Computed values

According to TASK on r²SCAN geometries, cubic BN (F-43m) with Si/(Si+N) = 3.12% (2.7×10²¹ cm⁻³) (ordered neutral dopants, r2SCAN lattice parameters of the pristine host, site symmetry 3m, spin-orbit coupling neglected) (remark: not checked against measurements; another form is close in energy, and other methods may prefer it) has a silicon character of the conduction band edge of 4.3 % and a minority-spin CBM minus majority-spin CBM of 0.056 eV.